Calculated properties

- dissociation of adsorbed CH₃O into adsorbed HCHO and adsorbed H on the Si-terminated (021) surface of C49-TiSi₂ (indexed with a < c < b): harmonic transition-state theory on rev-vdW-DF2 (remark: this method missed its lab check on barriers; the surface itself rearranges) log10 of the backward rate constant in s⁻¹ (300 °C, per site at unit coverages) 2.2
- the gas-phase dissociative electron attachment e⁻ + Al(O)H → AlH⁻ + O: PBE0-D3(BJ)//ωB97X-D3(BJ) (remark: not checked against measurements) thermochemical threshold energy at 0 K 4.70 eV
- gaseous LaCl, name: lanthanum monochloride: ωB97M-V//ωB97X-D3(BJ) (remark: a ground state's spin is unsure; spin-contaminated; not a one-electron transition, so may not be a spectrum's first strong band) change in the cation's energy on relaxing from the neutral's geometry -0.02 eV
- amorphous InGaZnO4, O atom (bonded to 1 In, 2 Ga and 1 Zn; 3.82 Å from the defect) at interstitial H (charge -1; as H on metal; nearest metals Zn at 1.7 Å, Ga at 1.9 Å, In at 3.0 Å, In at 3.3 Å and Zn at 3.4 Å): HSE06 on r2SCAN geometries (remark: such values missed their lab check; a learned potential made the glass; usually not the lowest form at this charge) quadrupole coupling C_Q of ¹⁷O -2.50 MHz
- clean CoSi₂(111) surface with Si–Co–Si trilayer termination, N atom (bonded to H and 2 C) of intact adsorbed pyrrole, surface concentration Γ = 0.91 nm⁻²: r2SCAN on r2SCAN+rVV10 geometries Bader charge of N (ground state) -1.33 e, Bader charge of N (with the core hole, counting its charge) -1.28 e, adsorbate's gain of Bader electrons with the core hole (which overstates the charge transfer) 0.75
- monoclinic HfO₂ (P2₁/c, #14), Nb–vacancy defect pair (Nb_Hf–V_O), at the O site with 4 Hf neighbors (average distance 2.20 Å), spin moment 1 μB in the -2 charge state and 2 μB in the -3 charge state, with the -3 charge state in a metastable structure: DD-r2SCAN (remark: the host also self-traps holes; such values missed their lab check) emission width at 0 K (hole capture at charge -3) 0.43 eV
- La in place of Hf in a stack of (010) monoclinic HfO₂ between (111) Pt electrodes, 2.3 Å from the electrode's outer plane at interface 1, at a site bonded to 7 O, 9.4×10¹³ per cm²: hybrid DFT (HSE06) (remark: one site in one model; includes another atom's leaving its site; run without spin; a hybrid's energy for a metal is a doubtful reference; not checked against measurements) formation energy at the electrode's Fermi level (against double hcp La and hcp Hf) -0.18 eV
- capture of a free electron by vapor-phase Ir(CO)(N₂) with dissociation to Ir(N₂)⁻ + CO: r2SCAN-D4//ωB97X-D3(BJ) (remark: not checked against measurements; a ground state's spin is unsure) thermochemical threshold energy at 0 K 1.77 eV
- pristine Cu(111), tricarbonyl(2,3-dimethylbutadiene)ruthenium adsorbed on a full inhibitor layer of butylphosphonic acid (bound by BuPO3H2 → PC4H10O3* + ½ H2; 5.4 per nm²), less one molecule per cell,, in-plane cell area 1.48 nm², pressure of the gas 10 Pa: transition-state theory on r2SCAN+rVV10 (remark: not checked against measurements; the reference layer relaxed to a lower form; with estimated vibrations) log10 of the equilibrium fractional coverage by the intact molecule, ignoring reactions (250 °C) -10.6
- C₆H₆ adsorbate on Mo(321): RPBE//rev-vdW-DF2 (remark: the same calculation in rev-vdW-DF2 missed its lab check on binding energies) harmonic free energy of adsorption at 10 Pa (200 °C) 0.22 eV, harmonic free energy of adsorption at 10 Pa (300 °C) 0.48 eV, harmonic free energy of adsorption at 10 Pa (400 °C) 0.74 eV
- sapphire (Al₂O₃), Ru dopant on an Al site (Ru_Al), M_tot = 3 μ_B at q = +2, M_tot = 2 μ_B at q = +1: DD-r2SCAN (remark: such values missed their lab check) relaxation energy (charge +2, from the geometry of charge +1) 1.06 eV, Huang Rhys factor (charge +2, from the geometry of charge +1) 12, effective phonon energy (charge +2, along the +2/+1 configuration coordinate) 79 meV, relaxation energy (charge +1, from the geometry of charge +2) 1.09 eV, Huang Rhys factor (charge +1, from the geometry of charge +2) 12, effective phonon energy (charge +1, along the +2/+1 configuration coordinate) 80 meV
- the reaction MoCl5* + H* → MoCl4* + HCl* on Si-terminated Mo5Si3(110): r2SCAN+rVV10//rev-vdW-DF2 (remark: this method puts whole depositions too far uphill; a bond is so stretched that an adsorbate may be little more than its pieces) reaction energy (each species adsorbed separately) 0.90 eV
- 3C-SiC (F-43m) with Ge on 3.7% of the Si sites (1.8×10²¹ cm⁻³), periodic array of neutral dopants, at the undoped r2SCAN lattice, no spin-orbit coupling: DFT (r2SCAN) (remark: not checked against measurements) shift of the valence band edge on doping (aligned at the host's cores) 0.016 eV, spectral weight kept by the valence band edge 98 %, share of the valence band edge on Ge 1.8 %, shift of the conduction band edge on doping (aligned at the host's cores) 0.023 eV, spectral weight kept by the conduction band edge 99 %, share of the conduction band edge on Ge 2.9 %
- a-In-Zn-O (cation ratio In:Zn = 1:3), O atom (bonded to 4 Zn; 3.09 Å from the defect) at an O vacancy holding one H (charge +1; as H on metal; the missing O was bonded to 2 In and 1 Zn; nearest metals Zn at 1.8 Å, In at 2.1 Å, Zn at 2.7 Å, In at 2.7 Å and Zn at 2.9 Å): DFT (r2SCAN) (remark: not checked against measurements; a learned potential made the glass; includes a lasting rearrangement of the glass; without the cell's charged background, about 0.2 eV higher per unit of positive charge; with the core hole its sign may differ) initial-state O 1s binding-energy shift (relative to its element's mean in the defect-free film) 0.27 eV, initial-state O 1s binding-energy shift (relative to the same atom without the defect) 0.16 eV
- Al3 Ti1 (I4/mmm, #139), unsupported nanowire of diameter 0.61 nm with its axis along [110], made, D022 structure, 10 atoms per repeat, as Al7Ti3: RPBE on rescaled r2SCAN geometries (remark: not checked against measurements) excess energy over the bulk crystal (0 K, surplus atoms referred to Ti metal) 1.156 eV/atom, excess energy per nominal surface area (0 K, surplus atoms referred to Ti metal) 1.75 J/m²
- anatase TiO₂ supercell of 12 formula units with 1 Ti replaced by Be and 1 O vacancy, most stable configuration found, fully relaxed cell, Cm symmetry, parent anatase axes a ≤ b: DFT (LDA) (remark: not checked against measurements) lattice constant a 3.649 Å, lattice constant b 3.736 Å, lattice constant c 9.640 Å, volume per formula unit 32.84 Å³, largest deviation of a cell angle from 90° 1.3 degrees
- polar orthorhombic (Pca21) Hf0.5Zr0.5O2 with V on 12.5% of the cation sites and compensating vacancies on 3.12% of the cation sites, stress-free, one quasi-random Zr14Hf13V4O64 cell: DFT (r2SCAN) (remark: the polar phase is strongly distorted; linear only in small fields) mean static permittivity (at fixed strain) 31.9, static permittivity along the long axis a (at fixed strain) 22.7, static permittivity along b (at fixed strain) 35.8, static permittivity along the polar axis c (at fixed strain) 37.2
- gas-phase reaction [Mg(NMe2)2]2 → 2 Mg(NMe2)2: PBE0-D3(BJ) (remark: not checked against measurements) dissociation enthalpy at 298 K 258.5 kJ/mol, reaction entropy at 298 K and 1 bar 183 J/(mol K)
- amorphous In-Ga-Zn oxide (In:Ga:Zn = 1:1:4), O atom (bonded to 1 Ga and 2 Zn at 1.86 to 1.98 Å), defect-free, quenched sample 1: LAK on r2SCAN geometries (remark: such values missed their lab check; a learned potential made the glass) quadrupole coupling C_Q of ¹⁷O 4.94 MHz
- methylated a-SiO₂ slab modeling SiOCH, bearing 2.8 Si-CH₃ groups and 1.4 OH groups per nm², pentakis(dimethylamido)tantalum adsorbed on a full inhibitor layer of (dimethylamino)trimethylsilane (bound by SiMe3(NMe2) + H* → SiC3H9* + C2H7N; 0.7 per nm²), in-plane cell area 1.45 nm²: HSE06-D3(BJ)//r2SCAN+rVV10 (remark: not checked against measurements; one patch of a glass that a learned potential made; the slab may have a lower form) molecular adsorption energy (negative if bound) -0.90 eV
- gas-phase reaction Al(CH3CH(CH3)O)(CH3)2 + Si(NH2)(OSiH3)3 → Al(NHSi(OSiH3)3)(CH3CH(CH3)O)(CH3) + CH4, second reactant: a molecular model of an amino group on oxide; surface modeled: silicon oxynitride: PW6B95-D3(BJ)//ωB97X-D3(BJ) (remark: not checked against measurements; the new group bends back onto the metal, which a surface may not allow) reaction enthalpy at 298 K -145.5 kJ/mol
- diamond cubic Si (Fd-3m), interstitial Rh, in its lowest form at each charge: hybrid DFT (HSE06) lowest principal value of the elastic dipole (positive if it expands the crystal) (charge 0) 0.5 eV, middle principal value of the elastic dipole (positive if it expands the crystal) (charge 0) 2.3 eV, highest principal value of the elastic dipole (positive if it expands the crystal) (charge 0) 4.7 eV
- 2H-MoSe₂, Ti dopant on a Mo site (Ti_Mo), optimal growth conditions for doping, Ti at -3.93 eV and Mo at -2.27 eV on a chemical-potential scale where the pure elements are 0: r2SCAN+rVV10 with HSE06 band edges (remark: not checked against measurements) formation energy with Fermi level at valence band top (charge -1) 1.44 eV, formation energy with Fermi level at valence band top (charge -2) 2.19 eV, formation energy with Fermi level in mid gap 0.74 eV
- the aqueous cleavage of the Si-Cl bond of Si(OH)3-Cl by water (helped by HF), 3 further explicit waters, etchant at 1 mol/L, direct path with no adduct: ωB97M-V/SMD//B3LYP-D4 (remark: this method missed its lab check) Gibbs energy barrier at 25 °C (largest rise from the reactants or any minimum reached first) 51.3 kJ/mol, log10 of the Eyring rate per bond in s⁻¹ (25 °C, 1 mol/L of etchant) 3.8, log10 of the second-order Eyring rate constant per bond in L mol⁻¹ s⁻¹ (25 °C, dilute limit) 3.8